Mn$_2$Fe$_4$Ni intermetallic (space group R-3m) | MEAM (force field) (remark: without LO-TO splitting) | highest-frequency Γ mode without LO–TO splitting: 246 cm-1
AuCu$_2$Sn$_3$ intermetallic (space group R-3) | PET-OMat-S (machine-learned potential) (remark: without LO-TO splitting) | highest-frequency Γ mode without LO–TO splitting: 208 cm-1
Ti2NAs (space group R3m) | PBEsol (remark: without LO-TO splitting) | highest-frequency Γ mode without LO–TO splitting: 555 cm-1
Ru$_2$GeSi (space group P2$_1$) | PET-MAD-S 1.6 (machine-learned potential) (remark: without LO-TO splitting) | highest-frequency Γ mode without LO–TO splitting: 395 cm-1
nickel oxide Ni$_5$O$_8$ (space group C2/m) | PET-OMat-S (machine-learned potential) (remark: not the ground state; without LO-TO splitting) | highest-frequency Γ mode without LO–TO splitting: 645 cm-1
CaMg5Ga2 (space group Immm) | PBEsol (remark: without LO-TO splitting) | highest-frequency Γ mode without LO–TO splitting: 279 cm-1
zirconium titanium arsenide ZrTiAs$_2$ (space group P-3m1) | PBEsol (remark: without LO-TO splitting) | highest-frequency Γ mode without LO–TO splitting: 300 cm-1
Ga$_2$SSe$_2$ (space group Cm) | PET-OMat-S+D3(BJ) (machine-learned potential) (remark: without LO-TO splitting) | highest-frequency Γ mode without LO–TO splitting: 320 cm-1
Sc4FeGa3 (space group P4/mmm) | MACE-MPA-0 (machine-learned potential) (remark: without LO-TO splitting) | highest-frequency Γ mode without LO–TO splitting: 245 cm-1
Cd$_4$ZnSeTe$_4$ (space group I-4m2) | PBEsol (remark: without LO-TO splitting) | highest-frequency Γ mode without LO–TO splitting: 182 cm-1
MnNi4Ge (space group C2/m) | PET-OMat-S (machine-learned potential) (remark: without LO-TO splitting) | highest-frequency Γ mode without LO–TO splitting: 297 cm-1
MgCd$_3$S$_3$Se (space group Cm) | PBEsol (remark: without LO-TO splitting) | highest-frequency Γ mode without LO–TO splitting: 323 cm-1
Ti$_2$Ni$_3$Cu intermetallic (space group P-3m1) | PBEsol (remark: without LO-TO splitting) | highest-frequency Γ mode without LO–TO splitting: 274 cm-1
Hf$_3$RhPd$_2$Al$_3$ intermetallic (space group P-62m) | PBEsol (remark: without LO-TO splitting) | highest-frequency Γ mode without LO–TO splitting: 322 cm-1
Mg2Zn3S3Te2 (space group R3m) | PET-OMAD-S (machine-learned potential) (remark: without LO-TO splitting) | highest-frequency Γ mode without LO–TO splitting: 356 cm-1
WMoS$_2$Se$_2$ (space group P2/m) | PET-MAD-S 1.6+D3(BJ) (machine-learned potential) (remark: without LO-TO splitting) | highest-frequency Γ mode without LO–TO splitting: 424 cm-1